Calculated properties

Crystal & Functional & Remark & Result \\
\hline
SrTi0.5Hf0.5O3/LaScO3 heterojunction on a (001) SrTi0.5Hf0.5O3 substrate & a dielectric-dependent hybrid with spin–orbit coupling & - & valence band offset E_v(SrTi0.5Hf0.5O3) − E_v(LaScO3) -0.192 eV; calculated band gap of SrTi0.5Hf0.5O3 4.728 eV; calculated band gap of LaScO₃ 6.197 eV \\
AgNbO₃/BaTi₀.₅Hf₀.₅O₃ heterojunction on a (001) KNbO₃ substrate & a dielectric-dependent hybrid with spin–orbit coupling & - & valence band offset E_v(AgNbO3) − E_v(BaTi0.5Hf0.5O3) 0.904 eV; calculated band gap of AgNbO₃ 2.237 eV; calculated band gap of BaTi0.5Hf0.5O3 4.250 eV \\
BiScO₃/KNbO₃ heterojunction on a (001) KTaO₃ substrate & a dielectric-dependent hybrid with spin–orbit coupling & - & valence band offset E_v(BiScO₃) − E_v(KNbO₃) 0.644 eV; calculated band gap of BiScO₃ 3.525 eV; calculated band gap of KNbO₃ 2.902 eV \\
β-Al₀.₂₅In₀.₅Ga₁.₂₅O₃/β-Al₁.₂₅In₀.₅Ga₀.₂₅O₃ heterojunction on a (010) β-Al₀.₂₅In₀.₅Ga₁.₂₅O₃ substrate & a dielectric-dependent hybrid with spin–orbit coupling & this method failed a lab check: barrier for holes & valence band offset E_v(β-Al₀.₂₅In₀.₅Ga₁.₂₅O₃) − E_v(β-Al₁.₂₅In₀.₅Ga₀.₂₅O₃) 0.224 eV \\